| Crystal | Symmetry | Case | Theory | Remark | Result |
|---|---|---|---|---|---|
| YCd2BiO6 | R3 | neutral Bi vacancy, 40-atom cell, from the pure elements | BLYP | doubtful: it includes the strain energy of another functional's geometry | formation energy E_f 10.05 eV |
| Mg7NiO8 | P4/mmm | Cu substituting for Mg (site 3 of 4), 1 in 28 | HSE06 | doubtful: it includes the strain energy of another functional's geometry | ΔE_sub 4.62 eV |
| orthorhombic In8P6AsSb | Amm2, orthorhombic | Sb_{In}^{×} (next to 1 As, 2 P and 1 Sb), 32-site supercell | r²SCAN | - | mean radial displacement of the defect's first coordination shell (positive outward) 0.084 angstrom; maximum displacement of a host atom from its unrelaxed position 0.275 angstrom |
| (010) monoclinic barium yttrium copper selenide BaYCuSe3 surface | P21/m, monoclinic | t_film = 6.1 Å | r²SCAN | - | calculated energy gap 1.21 eV |
| tetragonal CsRbCa2Bi2 intermetallic | P4mm, tetragonal | - | r²SCAN | - | shear modulus (VRH average) 8.69 GPa; E_Hill 22.29 GPa; single-crystal elastic constant C11 36.05 GPa; single-crystal elastic constant C12 4.83 GPa; single-crystal elastic constant C13 11.58 GPa; single-crystal elastic constant C33 26.21 GPa |
| (110) tetragonal titanium selenide Ti3Se surface | I-4, tetragonal | t_film = 14.2 Å | LDA | doubtful: it includes the strain energy of another functional's geometry | E_surf 1.73 J m⁻² |
| (11-20) rhombohedral lanthanum scandium phosphide LaScP2 surface | R-3m, rhombohedral | t_film = 11.9 Å | HSE06 | doubtful: it includes the strain energy of another functional's geometry | E_surf 1.33 J m⁻² |
| orthorhombic barium titanium oxide BaTiO3 | Amm2, orthorhombic | As_{O} (next to 2 Ti), site fraction 1/24 | PBEsol | - | ΔE_sub 8.29 eV |
| (101) tetragonal magnesium zirconium nitride MgZrN2 surface | I41/amd, tetragonal | t_film = 16.0 Å | r2SCAN+SOC | - | E_vac − E_CBM 2.91 eV |
| (010) monoclinic SnSi8C surface | Cm, monoclinic | t_film = 5.6 Å | HSE06 | doubtful: the run may have ended in a false, metastable or unconverged electronic or spin state | calculated energy gap 0.00 eV |
| tetragonal Rh2ZnIn2 intermetallic | P4/mbm, tetragonal | - | r²SCAN | - | lattice constant a 6.532 angstrom; unit-cell edge length c 4.031 angstrom |
| PtAl4Si | P4/mmm | neutral Pt-on-Al antisite, 24-atom cell, from the pure elements | PBEsol | - | formation energy E_f -0.60 eV |